* TaNbMo₄ (No. 65): r2SCAN meta-GGA mean Bader basin volume (Ta) 15.7 Å³, mean Bader basin volume (Nb) 14.6 Å³, mean Bader basin volume (Mo) 16.9 Å³
* LiCdWF₈ (No. 82): r²SCAN+U magnetic moment 0.09 μB per atom